First-principles data

[r²SCAN] Mn6N (space group C2/m), neutral Mn vacancy, 28-atom cell, Mn-rich (remark: doubtful: the cells may be in different spin or electronic states, so their differences needn't come from the stated change): formation energy E_f = -5.28 eV
[PET-MAD-S 1.6 (machine-learned potential)] Al3Cu2Ti (space group Pm, monoclinic), neutral Cu vacancy defect (11-fold site), pure-element reservoirs, 24-atom supercell: formation energy E_f = 1.30 eV
[r²SCAN] Ti3MnFe2 (space group P4/mmm), neutral Mn-on-Fe antisite, 24-atom cell, from the pure elements (remark: doubtful): formation energy E_f = 0.18 eV
[PET-OMat-S+D3(BJ) (machine-learned potential)] ordered In0.875Ga0.125As0.625Sb0.375 (space group R3m, rhombohedral), neutral As self-interstitial, pure-element reservoirs, 48-atom supercell: formation energy E_f = 1.93 eV
[rev-vdW-DF2] HfSnSSe3 (space group P3m1), neutral Se vacancy (site 1 of 6), 36-atom cell, from the pure elements (remark: doubtful: it includes the strain energy of another functional's geometry): formation energy E_f = 0.96 eV
[HSE06] Ga4Au7Y3 (space group P-1, triclinic), neutral Au vacancy defect (next to 6 Au, 2 Ga and 4 Y), pure-element reservoirs, 28-atom supercell (remark: doubtful: it includes the strain energy of another functional's geometry): formation energy E_f = 0.83 eV
[PBEsol] YAgAl (space group P-6m2), neutral Y-on-Ag antisite, 36-atom cell, from the pure elements: formation energy E_f = 1.50 eV
[optB88-vdW] Zn3Pt4Ta (space group P4/mmm, tetragonal), neutral Pt vacancy defect (next to 4 Pt, 4 Ta and 4 Zn), pure-element reservoirs, 32-atom supercell (remark: doubtful: it includes the strain energy of another functional's geometry): formation energy E_f = 2.28 eV